DFT results

| formula | space group | case | functional | remark | result |
|---|---|---|---|---|---|
| Cr2C | P-3m1, No. 164 | - | GGA-PBEsol | - | volume per atom 10 Å^3/atom |
| Sn2H | - | sheet, with Cl for the outermost H | HSEsol | doubtful: the step to a band edge, which was taken from another method's bands, may not hold here | calculated electronic band gap 0.0 eV |